Computed values

When Ca substituting for Ga complexed with Li substituting for Ga in beta-Ga2O3 in C2/m, #12 (charge -2, spin 1/2, on the Ga site with 4 O at a mean 1.84 Å and the Ga site with 6 O at a mean 2.00 Å, about C1 symmetry, nucleus: O with 2 Ga at 1.78 to 1.84 Å and 1 Li at 1.84 Å, 2.66 Å from the atom with the most spin) is calculated with r2SCAN on HSE06 geometries, the oxygen-17 quadrupole coupling constant (QCC) is -5.14 MHz and the atomic spin population (Voronoi partitioning) is 0.090 electrons.
We ran DFT (r2SCAN) on an O atom (neighbours Ga at 1.86 Å (which has 4 O), Ga at 1.95 Å (5 O), In at 2.16 Å (4 O); 3.64 Å from the defect) at interstitial H (charge -1; as H on metal; nearest metals In at 1.7 Å, Zn at 2.7 Å, Zn at 2.9 Å, Ga at 3.3 Å and Ga at 3.8 Å) in a-InGaZnO (In:Ga:Zn = 2:3:1) (remark: such values missed their lab check; a learned potential made the glass; usually not the lowest form at this charge; includes a lasting rearrangement of the glass) and found that its electric quadrupole coupling constant C_Q of the O-17 nucleus is 6.32 MHz and its EFG tensor asymmetry is 0.41.
We ran HSE06 ΔSCF on an O atom (bonded to 3 Al at 1.76 to 1.89 Å; 2.3 Å from the defect's centre; 1.9 Å into the amorphous Al2O3 from the interface) at an O vacancy (charge 0; 0.1 Å into the amorphous Al2O3 from the interface) in a stack of amorphous HfO2 film on amorphous Al2O3 (remark: atoms' shifts narrowly missed their lab check; one small model of the interface; a lower structure may be missing) and found that its defect-induced shift in the O 1s binding energy of the same atom is -0.38 eV.
When the recoil ejection of O from the surface of chlorinated m-HfO2(-111) with 2.3 on-top Cl and 6.9 bridge-site Cl per nm² (kick along the outward normal to the O atom, which has 3 O-Hf bonds to the surface and lies 2.20 Å below the highest atom, 1.31 nm² cell at 0 K) is calculated with HSE06 on r2SCAN geometries (remark: not checked against measurements), the unrelaxed removal energy of neutral O (all atoms fixed) is 8.88 eV.
We ran RPBE on r2SCAN geometries on Ag substituting for Ir in iridium oxide IrO2 in P4_2/mnm, #136 (remark: not checked against measurements) and found that its defect formation energy of dissolved Ag, chemical potentials fixed by bulk Ag and bulk Ir is 2.49 eV.
When adsorbed CH2C on θ-CuAl2(101) with mixed Al/Cu termination is calculated with optB88-vdW//rev-vdW-DF2 (remark: the same calculation in rev-vdW-DF2 missed its lab check; the surface itself rearranges), the E_f (vs. CH4(g), H2(g)) is 2.73 eV.
When the dissociation of adsorbed RuCl2 into adsorbed RuCl and Cl on the Al/Ru-terminated RuAl(110) surface is calculated with optB88-vdW//rev-vdW-DF2 (remark: the same calculation in rev-vdW-DF2 missed its lab check; the barrier may be too low, as DFT didn't follow the whole path), the ETS − EIS, with the adsorbed reactant as initial state is 0.41 eV.
When MgZnO2 (Pmc21) with Si on 3.12% of the Zn sites (6.6×10²⁰ cm⁻³) (ordered alloy, periodic array of neutral dopants, at the undoped r2SCAN lattice, no spin-orbit coupling) is calculated with LAK on r2SCAN geometries (remark: not checked against measurements), the ΔEV on doping (host-core aligned) is 0.014 eV, the VBM spectral weight is 89 %, the silicon character of the valence band edge is 0.0 %, the conduction-band shift ΔEc relative to the undoped crystal, aligned at the host cores is -0.078 eV, the retained spectral weight at the conduction band minimum (CBM) is 98 % and the silicon character of the conduction band edge is 0.8 %.
We ran rev-vdW-DF2 on CH3CHNCH3* on Co/Si-terminated CoSi2(110) (remark: this method missed its lab check) and found that its adsorption energy E_ads (negative = bound) is -1.66 eV and its formation energy relative to CH4(g), NH3(g) and H2(g) is 1.80 eV.
We ran rev-vdW-DF2 on an ordered monolayer of the thiol C10H5F17S (R-SH → RS* + H*, R = 1H,1H,2H,2H-perfluorodecyl, H* on a surface anion) on pristine m-ZrO2(001) (2.48 molecules per nm², 2 per cell) (remark: not checked against measurements; the surface may rebuild to a lower form; includes a rearrangement of the surface) and found that its SAM formation energy per molecule vs the unfunctionalized surface and gas-phase precursor (negative if exothermic) is -2.23 eV and its areal reaction energy ΔE/A (uncoated surface and gas as reference, ΔE < 0 favorable) is -5.5 eV/nm².
We ran HSE06 on r2SCAN geometries on an O atom (bonded to 1 In and 3 Zn; 3.88 Å from the defect) (the higher in coupling of 2 such) at interstitial H (charge +1; as a hydroxyl; nearest metals Zn at 2.3 Å, Zn at 2.4 Å, Zn at 2.8 Å, Zn at 2.8 Å and Zn at 2.8 Å) in In-Zn-O in the amorphous phase (In:Zn at. ratio 1:5) (remark: such values missed their lab check; a learned potential made the glass; the sign means little, as η is near 1) and found that its electric quadrupole coupling constant C_Q of the O-17 nucleus is 1.25 MHz.
When N bound to the Ru vacancy in intermetallic RuTi in Pm-3m, #221 (N next to 1 Ru and 4 Ti) is calculated with DFT (r2SCAN) (remark: not checked against measurements), the ZPE-uncorrected E_bind(N_i–vacancy) with attraction taken as positive is 1.72 eV and the E_bind(N_i–vacancy) incl. ZPE (attraction positive) is 1.72 eV.
We ran r2SCAN+rVV10 on the reaction Si-O-H* + Ti(OMe)4 → Si-O-Ti(OMe)3* + MeOH (next cycle's ligand exchange; following O-H* + SiCl4 → O-SiCl3* + HCl and then O-SiCl3* + H2O → O-SiCl2(OH)* + HCl and then O-SiCl2(OH)* + H2O → O-SiCl(OH)2* + HCl and then O-SiCl(OH)2* + H2O → O-Si(OH)3* + HCl; the grafted Si is bonded to one O of the surface) on α-cristobalite SiO2(101) with 4.9 single silanols per nm² (1.63 nm² cell) and found that its Ti–O interatomic distance for the new bond in the product structure is 1.83 Å.
When La substituting for Al complexed with the O self-interstitial in alpha-Al2O3 in R-3c, #167 (charge -1, spin 1/2, about C1 symmetry) is calculated with hybrid DFT (HSE06) (remark: this charge is never the stable one), the spin population summed over all Al atoms is -0.02 electrons, the spin population summed over all La atoms is 0.00 electrons and the spin population summed over all O atoms is 1.02 electrons.
We ran r2SCAN+rVV10 on polar orthorhombic (Pca21) HfO2 with Gd on 6.25% of the cation sites and compensating vacancies on 1.56% of the O sites ((001) film at +2% biaxial strain, one quasi-random Hf30Gd2O63 cell, uniform polarization reversal through the tetragonal structure) (remark: the tetragonal structure is distorted) and found that its mean anion–cation relative displacement is 0.497 Å and its Z* of an anion averaged over its travel is -1.86 e.
When an Al vacancy near the interface of Al2O3 on Al0.25Ga0.75N(0001) (3.4 Å into the Al0.25Ga0.75N from interface 1, the Ga face, (0001), of Al0.25Ga0.75N against Al2O3, at a site bonded to 4 N) is calculated with TASK (remark: one site in one model; a broken-symmetry spin state; the same calculation in HSE06 missed its lab check), the spacing of the (q/q−1) and (q+1/q) charge transition levels, U_eff = ε(q/q−1) − ε(q+1/q), at q = 0 is 0.70 eV.
When the step H2O* → OH* + H* on DMPD-precovered Ru(10-15) (1.2 DMPD/nm²) (1.69 nm² cell, dmpd: 2,4-dimethylpentadienyl) is calculated with rev-vdW-DF2 (remark: this method missed its lab check on clean surfaces' barriers; any barrier to entering the layer is left out), the transition-state energy referenced to the vapour-phase reactant is -0.23 eV.
We ran DD-PBE0 on HSE06 geometries on Zn substituting for Sn complexed with a H interstitial in rutile SnO2 (charge 0, spin 1/2, about C1 symmetry, nucleus: H with 1 O at 0.98 Å, part of the defect, 2.97 Å from the atom with the most spin) and found that its ¹H Fermi contact coupling is 0.03 MHz, its axial component b of the ¹H hyperfine tensor (with A∥ = a + 2b) is 2.58 MHz and its atomic spin population (Voronoi partitioning) is -0.001 electrons.
When *AlCl2 → *AlCl + *Cl on Ni2Al3(10-11) (Al-terminated) is calculated with rev-vdW-DF2 (remark: this method missed its lab check), the ETS − EIS, with the adsorbed reactant as initial state is 0.18 eV.
We ran HSE06-D3(BJ) on r2SCAN+rVV10 geometries on a bilayer of WSiGeN4 (N-Si-N-W-N-Ge-N from the bottom) on WSi2N4 in AbBcBbA AbBcBbA stacking (sites lettered from the bottom, anions in capitals, strained to a common lattice) (remark: not checked against measurements; sensitive to the layer spacing, which this method didn't relax) and found that its stacking energy relative to AbBcBbA BcCaCcB is 94.14 meV per unit cell.
When an O atom (bonded to 1 Hf at 1.98 Å and 3 Ta at 2.06 to 2.49 Å; 1.1 Å from the defect's centre; 1.2 Å outside the electrode's outer plane) at an N vacancy (0.3 Å outside the electrode's outer plane) in a stack of amorphous HfO2 between TaN(001) electrodes with 4.8 more O per nm² is calculated with DFT (r2SCAN) (remark: one small model of the interface; the stack has a lower, rebuilt form; includes a wider rearrangement of the stack; atoms move off their sites), the Bader charge on O in the ground state is -1.30 e.
We ran hybrid DFT (HSE06) on V_O with added N near the a-SiO2/a-InGaZnO4 interface (1.2 Å into the amorphous InGaZnO4 from interface 2) (remark: one site in one model; a metastable level; includes a wider rearrangement of the stack; its depth differs with its charge; this method missed its lab check) and found that its Et − Ev (+2/+1), a-InGaZnO4 is 1.50 eV.
We ran r2SCAN ΔSCF on r2SCAN+rVV10 geometries on a C atom (bonded to H, 2 C and Ru; one of 7 alike) of intact adsorbed Ru(EtCp)2 on Ir(111)-(2×2) with 0.25 ML of O in fcc sites (coverage 0.98 per nm²) (remark: not checked against measurements; partly dissociated, with a bond stretched by over 18%; the hole is probably overscreened in this small cell) and found that its core-level C 1s binding-energy shift (relative to C bonded to H, 2 C and Ru in gaseous Ru(EtCp)2, a mean over 7 such atoms, after adding the adsorbate-free surface's work function) is 0.90 eV and its final-state (screening) part of the C 1s shift (relative to C bonded to H, 2 C and Ru in gaseous Ru(EtCp)2, a mean over 7 such atoms, after adding the adsorbate-free surface's work function) is -1.35 eV.
We ran r2SCAN+rVV10 on the reaction W-O + H2S → W-SH + H-O of one molecule with one W-O bond in amorphous phase of WO3 (at one 1.7 Å bond picked for a low product, with the attacked W bonded to 4 O, and the leaving O to 1 W) (remark: a learned potential made the glass; other bonds change too; its cells are open ones, with large voids) and found that its ZPE(pre-reaction complex) − ZPE(free molecule) − ZPE(empty glass) is 0.09 eV.